Simulation summary

K on Zn's site in MgZnO2 (Pmc21) (an ordered alloy) was studied in r²SCAN, where its unpaired electrons (charge 0) equals 1 and its unpaired electrons (charge -1) equals 0.0. Within r²SCAN, K on Al's site in Al7BN8 (Cm) (an ordered alloy, on the 4b site with 4 N neighbours at a mean 1.90 Å) (remark: a lower state may be missing; the spin is unsure) is found to have a unpaired electrons (charge -1) of 1 and a unpaired electrons (charge -2) of 0.0. The point defect K_Ga in GaSb-I was studied in r²SCAN+rVV10, where its unpaired electrons (charge 0) equals 0.0, its unpaired electrons (charge -1) equals 1, its unpaired electrons (charge -2) equals 0.0 and its local moment on the K atom (charge -1, in its PAW sphere) equals 0.02 μB. The point defect K_Ge in zinc-blende GeSi was studied in r²SCAN, where its unpaired electrons (charge +1) equals 0.0, its unpaired electrons (charge 0) equals 1, its unpaired electrons (charge -1) equals 0.0 and its local moment on the K atom (charge 0, in its PAW sphere) equals 0.01 μB. Within r²SCAN, As on Se's site in MgZn3Se4 (P-43m) (an ordered alloy) (remark: the spin is unsure) is found to have a unpaired electrons (charge +2) of 1, a unpaired electrons (charge 0) of 1, a unpaired electrons (charge -1) of 0.0, a local moment on the As atom (charge +2, in its PAW sphere) of 0.30 μB and a local moment on the As atom (charge 0, in its PAW sphere) of 0.30 μB. Within r²SCAN+rVV10, the point defect Pt_Ge in Ge4SeS3 (P-1, #2) (an ordered alloy, on the 2i site with 2 S + 1 Se neighbours at a mean 2.48 Å) (remark: the spin is unsure) is found to have a unpaired electrons (charge +1) of 1, a unpaired electrons (charge 0) of 0.0, a unpaired electrons (charge -2) of 0.0, a unpaired electrons (charge -4) of 0.0 and a local moment on the Pt atom (charge +1, in its PAW sphere) of 0.27 μB. The point defect Li_In in In3AlAs4 (P-43m, #215) (an ordered alloy) was studied in r²SCAN+rVV10 (remark: the spin is unsure), where its unpaired electrons (charge 0) equals 2, its unpaired electrons (charge -1) equals 1, its unpaired electrons (charge -2) equals 0.0, its local moment on the Li atom (charge 0, in its PAW sphere) equals 0.03 μB and its local moment on the Li atom (charge -1, in its PAW sphere) equals 0.01 μB. Within r²SCAN, the point defect Ta_Al in Al8SbAs7 (F-43m, #216) (an ordered alloy, on the 16e site with 4 As neighbours at a mean 2.48 Å) (remark: the spin is unsure) is found to have a unpaired electrons (charge +2) of 0.0, a unpaired electrons (charge +1) of 1, a unpaired electrons (charge 0) of 2, a local moment on the Ta atom (charge +1, in its PAW sphere) of 0.68 μB and a local moment on the Ta atom (charge 0, in its PAW sphere) of 1.23 μB. Within r²SCAN+rVV10, the point defect Si_i in Mg3CdTe4 (P-43m, #215) (an ordered alloy) (remark: the spin is unsure; a lower state may be missing; the guest may have taken a host atom's site) is found to have a unpaired electrons (charge +4) of 0.0. The point defect Ni_i in YAG (Y3Al5O12) was studied in r²SCAN (remark: a lower state may be missing), where its unpaired electrons (charge +4) equals 0.0, its unpaired electrons (charge +2) equals 2, its unpaired electrons (charge +1) equals 1, its unpaired electrons (charge 0) equals 0.0, its local moment on the Ni atom (charge +2, in its PAW sphere) equals 1.58 μB and its local moment on the Ni atom (charge +1, in its PAW sphere) equals 0.86 μB. Within r²SCAN, the point defect Mn_Cd in zinc-blende CdS (F-43m, #216) is found to have a unpaired electrons (charge 0) of 5 and a local moment on the Mn atom (charge 0, in its PAW sphere) of 4.38 μB. Sn on Al's site in InAl3P4 (P-43m) (an ordered alloy) was studied in r²SCAN, where its unpaired electrons (charge +1) equals 0.0 and its unpaired electrons (charge 0) equals 1. Within r²SCAN+rVV10, the point defect Ru_i in MgZnSe2 (P-4m2, #115) (an ordered alloy) (remark: the spin is unsure; a lower state may be missing) is found to have a unpaired electrons (charge +2) of 0.0, a unpaired electrons (charge +1) of 1, a unpaired electrons (charge 0) of 2, a unpaired electrons (charge -1) of 1, a local moment on the Ru atom (charge +1, in its PAW sphere) of 0.86 μB and a local moment on the Ru atom (charge 0, in its PAW sphere) of 1.72 μB. Within r²SCAN+rVV10, interstitial C in GaAlSb2 (P-4m2) (an ordered alloy) (remark: the spin is unsure; a lower state may be missing) is found to have a unpaired electrons (charge +1) of 1, a unpaired electrons (charge 0) of 2, a unpaired electrons (charge -1) of 1, a unpaired electrons (charge -2) of 0.0, a local moment on the C atom (charge +1, in its PAW sphere) of 0.35 μB and a local moment on the C atom (charge 0, in its PAW sphere) of 0.38 μB. Within r²SCAN, the point defect Pt_Al in InAl3As4 (P-43m, #215) (an ordered alloy) (remark: the spin is unsure) is found to have a unpaired electrons (charge +1) of 0.0, a unpaired electrons (charge 0) of 1, a unpaired electrons (charge -2) of 1 and a local moment on the Pt atom (charge -2, in its PAW sphere) of 0.36 μB. Within r²SCAN, the point defect K_B in cubic BAs (F-43m, #216) is found to have a unpaired electrons (charge +1) of 1, a unpaired electrons (charge 0) of 0.0, a unpaired electrons (charge -1) of 1, a unpaired electrons (charge -2) of 0.0 and a local moment on the K atom (charge -1, in its PAW sphere) of 0.01 μB. Within r²SCAN, the point defect Co_Al in InAlP2 (P-4m2, #115) is found to have a unpaired electrons (charge +1) of 1, a unpaired electrons (charge -1) of 3, a unpaired electrons (charge -2) of 2, a local moment on the Co atom (charge +1, in its PAW sphere) of 0.98 μB, a local moment on the Co atom (charge -1, in its PAW sphere) of 2.24 μB and a local moment on the Co atom (charge -2, in its PAW sphere) of 1.72 μB. Within r²SCAN+rVV10, the point defect Sr_Mo in 3R-MoS2 (R3m, #160) (remark: the spin is unsure) is found to have a unpaired electrons (charge 0) of 2, a unpaired electrons (charge -1) of 1, a unpaired electrons (charge -2) of 0.0 and a local moment on the Sr atom (charge -1, in its PAW sphere) of 0.04 μB. The point defect Cr_i in Ga7AlAs8 (F-43m, #216) (an ordered alloy) was studied in r²SCAN (remark: a lower state may be missing), where its unpaired electrons (charge +1) equals 5 and its local moment on the Cr atom (charge +1, in its PAW sphere) equals 3.58 μB. Within r²SCAN, the point defect Ti_Cu in cuprite Cu2O (remark: the spin is unsure) is found to have a unpaired electrons (charge 0) of 1 and a local moment on the Ti atom (charge 0, in its PAW sphere) of 0.57 μB. Within r²SCAN, the point defect Sb_Al in MgAl2O4 spinel (Fd-3m, #227) is found to have a unpaired electrons (charge +2) of 0.0, a unpaired electrons (charge 0) of 0.0, a unpaired electrons (charge -2) of 0.0, a unpaired electrons (charge -3) of 1, a unpaired electrons (charge -4) of 0.0 and a local moment on the Sb atom (charge -3, in its PAW sphere) of 0.22 μB. Within r²SCAN, Cu on Ga's site in luzonite Ga3AlAs4 (P-43m) (an ordered alloy) (remark: the spin is unsure) is found to have a unpaired electrons (charge -1) of 1 and a unpaired electrons (charge -2) of 0.0. The point defect Cr_i in Al2SbAs (P-4m2, #115) (an ordered alloy) was studied in r²SCAN+rVV10 (remark: a lower state may be missing), where its unpaired electrons (charge +2) equals 4, its unpaired electrons (charge +1) equals 5, its local moment on the Cr atom (charge +2, in its PAW sphere) equals 3.42 μB and its local moment on the Cr atom (charge +1, in its PAW sphere) equals 3.68 μB. Within r²SCAN, the point defect Au_i in GaAl7N8 (Cm, #8) (an ordered alloy) (remark: the spin is unsure; a lower state may be missing) is found to have a unpaired electrons (charge +1) of 0.0, a unpaired electrons (charge 0) of 1, a unpaired electrons (charge -1) of 0.0 and a local moment on the Au atom (charge 0, in its PAW sphere) of 0.25 μB. The point defect K_Mg in MgZn7Se8 (F-43m, #216) (an ordered alloy) was studied in r²SCAN, where its unpaired electrons (charge +1) equals 0.0, its unpaired electrons (charge 0) equals 1 and its unpaired electrons (charge -1) equals 0.0. The point defect Ir_Al in AlSb (F-43m, #216) was studied in r²SCAN+rVV10 (remark: the spin is unsure), where its unpaired electrons (charge +2) equals 0.0, its unpaired electrons (charge +1) equals 1, its unpaired electrons (charge 0) equals 0.0, its unpaired electrons (charge -1) equals 1, its local moment on the Ir atom (charge +1, in its PAW sphere) equals 0.39 μB and its local moment on the Ir atom (charge -1, in its PAW sphere) equals 0.43 μB. Within r²SCAN, the point defect Au_Al in zinc-blende AlP (remark: the spin is unsure) is found to have a unpaired electrons (charge +1) of 1, a unpaired electrons (charge -1) of 1, a unpaired electrons (charge -2) of 0.0 and a local moment on the Au atom (charge -1, in its PAW sphere) of 0.18 μB. The point defect Ru_i in hexagonal MoTe2 was studied in r²SCAN+rVV10 (remark: the spin is unsure; a lower state may be missing), where its unpaired electrons (charge +1) equals 1, its unpaired electrons (charge -1) equals 1, its unpaired electrons (charge -2) equals 0.0, its local moment on the Ru atom (charge +1, in its PAW sphere) equals 0.58 μB and its local moment on the Ru atom (charge -1, in its PAW sphere) equals 0.10 μB. Within r²SCAN, the point defect Rh_Ge in quartz-type GeO2 (remark: the spin is unsure) is found to have a unpaired electrons (charge +2) of 1, a unpaired electrons (charge +1) of 0.0, a unpaired electrons (charge 0) of 1, a unpaired electrons (charge -3) of 0.0, a local moment on the Rh atom (charge +2, in its PAW sphere) of 0.42 μB and a local moment on the Rh atom (charge 0, in its PAW sphere) of 0.62 μB. Within r²SCAN+rVV10, the point defect C_i in Al4Sb3As (P-43m, #215) (an ordered alloy) (remark: the spin is unsure; a lower state may be missing) is found to have a unpaired electrons (charge +1) of 1, a unpaired electrons (charge 0) of 0.0, a unpaired electrons (charge -1) of 1, a unpaired electrons (charge -2) of 0.0, a local moment on the C atom (charge +1, in its PAW sphere) of 0.30 μB and a local moment on the C atom (charge -1, in its PAW sphere) of 0.07 μB. H on N's site in Si2CN4 (Aea2) (on the 8b site with 1 C neighbours at a mean 1.21 Å) was studied in r²SCAN, where its unpaired electrons (charge +2) equals 0.0, its unpaired electrons (charge 0) equals 0.0, its unpaired electrons (charge -2) equals 0.0, its unpaired electrons (charge -3) equals 1 and its local moment on the H atom (charge -3, in its PAW sphere) equals 0.00 μB. Within r²SCAN, Bi on Si's site in Si2ON2 (Cmc21) is found to have a unpaired electrons (charge -3) of 0.0.